{"formula": "Hf2N4TiZr", "sg": "C2/m", "xc": "PBEsol", "average volume per atom [Å^3/atom]": 11.0}
{"formula": "As2BaNiTi", "case": "(100) film, ~12 Å thick, outermost Ti replaced by Ta", "xc": "PBEsol", "net magnetization [μB/atom]": 0.08}
{"formula": "Ca4Zn2Al", "sg": "R-3m", "case": "(10-11) surface, 8.7 Å film", "xc": "PBEsol", "WF [eV]": 2.58}
{"formula": "AlMoTiW", "sg": "F-43m", "case": "(110) slab, 4.4 Å thick layer", "xc": "SOGGA", "remark": "doubtful: it includes the strain energy of another functional's geometry", "surface energy σ [J/m²]": 2.47}
{"formula": "KAsF6 (potassium hexafluoroarsenate)", "sg": "R-3m", "case": "(11-20) slab, 11.2 Å thick layer", "xc": "PBEsol", "CBM depth below vacuum [eV]": 4.19}
{"formula": "Hf5N5Sc", "sg": "P-1", "xc": "r²SCAN", "lattice parameter a [Å]": 4.534, "unit-cell parameter b [Å]": 5.531, "lattice parameter c [Å]": 6.369}
{"formula": "CdO (cadmium oxide)", "sg": "P63/m", "case": "(0001) slab, 7.4 Å thick layer", "xc": "HSE06", "surface energy σ [J/m²]": 0.65, "experiment": "CdO (Fm-3m): mean surface energy 0.5 J/m² (rough surface enthalpy from heat of dissolution of powder, heat of solution calorimetry)"}
{"formula": "Cs2AgAuCl6", "sg": "I4/mmm", "case": "(100) surface, 10.8 Å film", "xc": "HSE06", "VBM depth below vacuum [eV]": 7.02}
{"formula": "RbLiCl2", "sg": "P4/nmm", "case": "Br substituting for Cl (4-fold site), 3.12% Br", "xc": "HISS", "calculated largest energy gap near the Fermi level [eV]": 6.552, "calculated ε(lowest unoccupied) − ε(highest occupied) [eV]": 6.552}
{"formula": "Co2La2Mg", "sg": "Immm", "xc": "MACE-MPA-0 (machine-learned potential)", "remark": "doubtful: it relaxed to a cell whose proportions differ from the given one's by over 8%; without LO-TO splitting", "highest Γ-point phonon frequency [cm-1]": 239}
{"formula": "Ca2CdSb2", "sg": "Cmc21", "case": "(010) slab, 8.6 Å thick layer", "xc": "PBEsol", "VBM depth below vacuum [eV]": 3.24}
{"formula": "Cu4Al4S4TeSe3", "sg": "Pm", "xc": "r²SCAN", "calculated band gap [eV]": 0.31}